DFT results

Task: estimate the PET-OMat-S (machine-learned potential) result for α-germanium nitride.
Answer: volume 12.8 Å³ per atom